First-principles data

* cubic zirconia: r2SCAN+rVV10 (remark: doubtful: it includes the strain energy of another functional's geometry) formation energy per atom -3.82 eV atom⁻¹ [measured: ZrO2 (monoclinic, P21/c): formation enthalpy -261.5 kcal/mol (298 K)]
* AlPtLa2Si2 in Imm2, orthorhombic: DFT (PBE) formation energy per atom -0.91 eV atom⁻¹
* Ti2Zr3HfN6 in P-3m1, trigonal: SevenNet-l3i5 (machine-learned potential) formation energy per atom -1.71 eV atom⁻¹
* GeSiO4 in F-43m, cubic: DFT (PBEsol) formation energy per atom -2.18 eV atom⁻¹
* Cs2Cd2Cl3I3 in P-4m2: DFT (PBE) formation energy per atom -1.24 eV atom⁻¹
* GaAgSeTe in R3m, rhombohedral: PBE+D3(BJ) formation energy per atom 0.00 eV atom⁻¹
* Fe2KAs2 in I4/mmm, tetragonal: DFT (PBE) formation energy per atom -0.29 eV atom⁻¹
* PbSnSbBi in R3m, rhombohedral: revPBE formation energy per atom 0.14 eV atom⁻¹